| formula | symmetry | system | method | remark | result |
|---|---|---|---|---|---|
| Mo3P | I-42m | -3.6% biaxial strain in the (001) plane, other dimensions held | PET-OMat-S (machine-learned potential) | - | strain energy per atom 71.51 meV atom⁻¹; average in-plane stress (tensile positive) -23.94 GPa |
| SnSi4C | P3m1 | +1.6% biaxial strain in the (0001) plane | MACE-MPA-0 (machine-learned potential) | doubtful: it relaxed to a cell whose proportions differ from the given one's by over 8% | strain energy per atom 1.367 meV atom⁻¹; average in-plane stress (tensile positive) 0.804 GPa |
| ordered In0.8Al0.2N | C2/m, #12 | under biaxial strain of -2% in the (001) plane | MACE-MPA-0+D3(BJ) (machine-learned potential) | - | strain energy per atom 11.55 meV atom⁻¹; average in-plane stress (tensile positive) -8.082 GPa |
| Ti2InC MAX phase | - | uniaxial [11-20] strain of +2.25% | PET-MAD-S 1.6 (machine-learned potential) | - | strain energy per atom 5.289 meV atom⁻¹; uniaxial stress σ (positive in tension) 5.069 GPa |
| ordered In0.75Ga0.25N | P3m1, #156 | under biaxial strain of +0.5% in the (0001) plane | DFT (PBEsol) | - | strain energy per atom 0.520 meV atom⁻¹; average in-plane stress (tensile positive) 1.302 GPa |
| ThCr2Si2-type BaPd2As2 | - | under biaxial strain of +3.6% in the (001) plane | PET-MAD-S 1.6 (machine-learned potential) | - | strain energy per atom 18.55 meV atom⁻¹; average in-plane stress (tensile positive) 3.632 GPa |
| CuGaPCl | R3m, #160 | uniaxial [0001] strain of +4.5% | PET-MAD-S 1.6 (machine-learned potential) | - | strain energy per atom 12.64 meV atom⁻¹; uniaxial stress σ (positive in tension) 4.487 GPa |
| GaAlP2 | Pmn21 | -1.5% biaxial strain in the (001) plane | DFT (PBE) | - | strain energy per atom 4.046 meV atom⁻¹; average in-plane stress (tensile positive) -2.034 GPa |
| La2ScAlO6 | I4/m | +1% biaxial strain in the (001) plane | DFT (r2SCAN) | - | strain energy per atom 2.192 meV atom⁻¹; average in-plane stress (tensile positive) 3.139 GPa |
| Cd4HgS2Te3 | Cm | -2% biaxial strain in the (100) plane | MACE-MPA-0 (machine-learned potential) | - | strain energy per atom 4.711 meV atom⁻¹; average in-plane stress (tensile positive) -1.170 GPa |
| Cs4LiFeBr8 | P4/mmm, #123 | under biaxial strain of +4.5% in the (001) plane | PET-OMat-S (machine-learned potential) | - | strain energy per atom 7.071 meV atom⁻¹; average in-plane stress (tensile positive) 0.487 GPa |
| Ti2NbCN2 | P-3m1 | -1.5% biaxial strain in the (0001) plane | MACE-MPA-0 (machine-learned potential) | - | strain energy per atom 7.656 meV atom⁻¹; average in-plane stress (tensile positive) -8.292 GPa |
| InGa3As2Sb2 | Cmm2, #35 | under biaxial strain of +2% in the (001) plane | SevenNet-0 (machine-learned potential) | - | strain energy per atom 3.983 meV atom⁻¹; average in-plane stress (tensile positive) 1.120 GPa |
| PbGeCSi | P3m1, #156 | under biaxial strain of -1.2% in the (0001) plane | PW91 | doubtful: it includes the strain energy of another functional's geometry | strain energy per atom 11.42 meV atom⁻¹ |
| orthorhombic ZnSiN2 | Pna21 | -1.5% uniaxial strain along [010] | DFT (PBE) | - | strain energy per atom 2.171 meV atom⁻¹; uniaxial stress σ (positive in tension) -4.312 GPa |
| wurtzite AlAs | P63mc | +2% biaxial strain in the (0001) plane | PBE+D3(BJ) | - | strain energy per atom 8.806 meV atom⁻¹; average in-plane stress (tensile positive) 3.046 GPa |
| CaHfO2F2 | R3m, #160 | uniaxial [11-20] strain of -1.6% | PET-OMAD-S (machine-learned potential) | - | strain energy per atom 1.480 meV atom⁻¹; uniaxial stress σ (positive in tension) -2.464 GPa |
| ordered MgI1.25Br0.75 | - | sheet, +1.5% equibiaxial in-plane strain | DFT (PBEsol) | - | strain energy per atom 2.384 meV atom⁻¹; average in-plane stress (tensile positive) 0.570 N/m |
| Ga3SbS4 | I4/mmm, #139 | under biaxial strain of -3% in the (001) plane | MACE-MPA-0 (machine-learned potential) | - | strain energy per atom 17.64 meV atom⁻¹; average in-plane stress (tensile positive) -4.717 GPa |
| NaBaTiBiO6 | F-43m, #216 | uniaxial [001] strain of -1% | DFT (PBEsol) | - | strain energy per atom 1.227 meV atom⁻¹; uniaxial stress σ (positive in tension) -2.772 GPa |
| titania | P3121, #152 | uniaxial [11-20] strain of +1% | DFT (PBE) | - | strain energy per atom 0.305 meV atom⁻¹; uniaxial stress σ (positive in tension) 0.510 GPa |
| ordered PbSe0.875Te0.125 | C2/m, #12 | under biaxial strain of +1% in the (100) plane | MACE-MPA-0 (machine-learned potential) | - | strain energy per atom 1.123 meV atom⁻¹; average in-plane stress (tensile positive) 0.580 GPa |
| CdZn3S2Se2 | P3m1, #156 | under biaxial strain of -1.2% in the (0001) plane | Stillinger-Weber (force field) | - | strain energy per atom 2.685 meV atom⁻¹; average in-plane stress (tensile positive) -1.615 GPa |
| wurtzite CuCl | P63mc | -3% biaxial strain in the (0001) plane | PET-OMat-S (machine-learned potential) | - | strain energy per atom 6.446 meV atom⁻¹; average in-plane stress (tensile positive) -1.698 GPa |
| ordered Ge0.5625Si0.4375 | P3m1, #156 | biaxially strained by +1.5% in the (10-10) plane, cell otherwise fixed | MACE-MPA-0 (machine-learned potential) | - | strain energy per atom 5.756 meV atom⁻¹; average in-plane stress (tensile positive) 2.698 GPa |
| B2 CuZr | - | biaxially strained by +3% in the (111) plane, cell otherwise fixed | PET-OMat-S (machine-learned potential) | - | strain energy per atom 23.29 meV atom⁻¹; average in-plane stress (tensile positive) 6.720 GPa |
| TaNbV2O10 | Pm, #6 | under biaxial strain of -1.2% in the (100) plane | DFT (r2SCAN) | - | strain energy per atom 4.213 meV atom⁻¹; average in-plane stress (tensile positive) -4.296 GPa |
| Al2CoCu | P4/mmm, #123 | uniaxial [110] strain of +1.6% | MACE-MPA-0 (machine-learned potential) | - | strain energy per atom 1.797 meV atom⁻¹; uniaxial stress σ (positive in tension) 2.927 GPa |
| Ga2PAs | Cm | +3% biaxial strain in the (001) plane | GFN1-xTB (tight binding) | - | strain energy per atom 13.42 meV atom⁻¹; average in-plane stress (tensile positive) 3.020 GPa |
| BaMnSb2 | I4/mmm, #139 | under biaxial strain of +2.4% in the (001) plane | MACE-MPA-0 (machine-learned potential) | not the ground state | strain energy per atom 6.256 meV atom⁻¹; average in-plane stress (tensile positive) 1.322 GPa |
| Pb2TiSnO6 | Pmm2, #25 | biaxially strained by +1.5% in the (010) plane, cell otherwise fixed | MACE-MPA-0 (machine-learned potential) | - | strain energy per atom 4.176 meV atom⁻¹; average in-plane stress (tensile positive) 3.075 GPa |
| Ru2PtAgAl | I4mm, #107 | uniaxial [110] strain of +3% | WC | doubtful | strain energy per atom 6.239 meV atom⁻¹ |